[r2SCAN+rVV10] tetragonal (P42/nmc) ZrO2 with Ce on 6.25% of the cation sites, clamped to the polar phase's (111) plane at +2% biaxial strain, in its own lowest orientation, one quasi-random Zr30Ce2O64 cell (remark: the tetragonal cell is distorted, and is tetragonal only on average): ECN(Ce) = 7.4, mean bond distance of Ce to its bonded neighbours = 2.303 Å, ECN(Zr) = 6.3, mean bond distance of Zr to its bonded neighbours = 2.143 Å, ECN(O) = 3.2, mean bond distance of O to its bonded neighbours = 2.152 Å
[r2SCAN+rVV10] tetragonal (P42/nmc) Hf0.5Zr0.5O2 with Ce on 3.12% of the cation sites, stress-free, one quasi-random Zr16Hf15CeO64 cell: ECN(Ce) = 7.6, mean bond distance of Ce to its bonded neighbours = 2.288 Å, ECN(Hf) = 6.6, mean bond distance of Hf to its bonded neighbours = 2.140 Å, ECN(Zr) = 6.7, mean bond distance of Zr to its bonded neighbours = 2.156 Å
[r2SCAN+rVV10] Ce-doped monoclinic Hf₀.₅Zr₀.₅O₂ (P21/c) with 9.38% of cation sites substituted, stress-free, one quasi-random Zr15Hf14Ce3O64 cell: ECN(Ce) = 6.7, mean bond distance of Ce to its bonded neighbours = 2.251 Å, ECN(Hf) = 6.7, mean bond distance of Hf to its bonded neighbours = 2.132 Å, ECN(Zr) = 6.7, mean bond distance of Zr to its bonded neighbours = 2.145 Å
[r2SCAN+rVV10] Ce-doped monoclinic HfO₂ (P21/c) with 6.25% of cation sites substituted, stress-free, one quasi-random Hf30Ce2O64 cell: ECN(Ce) = 6.7, mean bond distance of Ce to its bonded neighbours = 2.246 Å, ECN(Hf) = 6.7, mean bond distance of Hf to its bonded neighbours = 2.129 Å, ECN(O) = 3.4, mean bond distance of O to its bonded neighbours = 2.136 Å
[r2SCAN+rVV10] Ce:HfO₂ in the antipolar Pbca phase, 6.25 cation% Ce, clamped to the polar phase's (111) plane at +1% biaxial strain, in its own lowest orientation, one quasi-random Hf30Ce2O64 cell: ECN(Ce) = 6.8, mean bond distance of Ce to its bonded neighbours = 2.271 Å, ECN(Hf) = 6.8, mean bond distance of Hf to its bonded neighbours = 2.145 Å, ECN(O) = 3.4, mean bond distance of O to its bonded neighbours = 2.149 Å
[r2SCAN+rVV10] perovskite SrTiO3 with 1 Ce for Ti in 4 formula units, stress-free, space group P1 (remark: not checked against measurements): effective co-ordination number of cerium = 6, largest Ce displacement magnitude u_max from ideal positions = 0.06 Å, average Ti–ligand bond length = 1.933 Å, shortest bond distance involving titanium = 1.807 Å, effective co-ordination number of titanium = 5.2, largest Ti displacement magnitude u_max from ideal positions = 0.23 Å
[r2SCAN+rVV10] tetragonal (P42/nmc) Hf₀.₅Zr₀.₅O₂ co-doped with Y on 12.5% and Ce on 6.25% of the cation sites, with compensating vacancies on 3.12% of the O sites, stress-free, one quasi-random Hf13Zr13Y4Ce2O62 cell (remark: the tetragonal cell is distorted, and is tetragonal only on average; nearer to cubic than to tetragonal): ECN(Ce) = 7.1, mean bond distance of Ce to its bonded neighbours = 2.297 Å, ECN(O) = 3.5, mean bond distance of O to its bonded neighbours = 2.174 Å
[r2SCAN+rVV10] P42/nmc tetragonal HfO₂ containing 25% cerium on the metal sites, stress-free, one quasi-random Hf24Ce8O64 cell (remark: the tetragonal cell is distorted, and is tetragonal only on average): ECN(Ce) = 7.6, mean bond distance of Ce to its bonded neighbours = 2.311 Å, ECN(Hf) = 6.4, mean bond distance of Hf to its bonded neighbours = 2.134 Å, ECN(O) = 3.3, mean bond distance of O to its bonded neighbours = 2.172 Å
[r2SCAN+rVV10] P42/nmc tetragonal HfO₂ containing 12.5% cerium on the metal sites, clamped to the polar phase's (111) plane at -2% biaxial strain, in its own lowest orientation, one quasi-random Hf28Ce4O64 cell (remark: the tetragonal cell is distorted, and is tetragonal only on average): ECN(Ce) = 7.0, mean bond distance of Ce to its bonded neighbours = 2.281 Å, ECN(Hf) = 6.3, mean bond distance of Hf to its bonded neighbours = 2.126 Å, ECN(O) = 3.2, mean bond distance of O to its bonded neighbours = 2.141 Å
[r2SCAN+rVV10] monoclinic (P21/c) ZrO2 with Ce on 12.5% of the cation sites, clamped to the polar phase's (001) plane at -2% biaxial strain, in its own lowest orientation, one quasi-random Zr28Ce4O64 cell (remark: the monoclinic phase is strongly distorted): ECN(Ce) = 6.5, mean bond distance of Ce to its bonded neighbours = 2.249 Å, ECN(Zr) = 6.6, mean bond distance of Zr to its bonded neighbours = 2.130 Å, ECN(O) = 3.3, mean bond distance of O to its bonded neighbours = 2.143 Å
[r2SCAN+rVV10] polar orthorhombic (Pca2_1) Hf₀.₅Zr₀.₅O₂, La on 6.25% of cation sites, Ce on 3.12% of cation sites, compensating O vacancies on 1.56% of O sites, stress-free, one quasi-random Zr15Hf14La2CeO63 cell: ECN(Ce) = 6.9, mean bond distance of Ce to its bonded neighbours = 2.279 Å, ECN(O) = 3.3, mean bond distance of O to its bonded neighbours = 2.147 Å
[r2SCAN+rVV10] P42/nmc tetragonal Hf₀.₅Zr₀.₅O₂ containing 6.25% cerium on the metal sites, clamped to the polar phase's (001) plane at -2% biaxial strain, in its own lowest orientation, one quasi-random Hf15Zr15Ce2O64 cell: ECN(Ce) = 7.7, mean bond distance of Ce to its bonded neighbours = 2.281 Å, ECN(Hf) = 6.7, mean bond distance of Hf to its bonded neighbours = 2.134 Å, ECN(Zr) = 7.0, mean bond distance of Zr to its bonded neighbours = 2.154 Å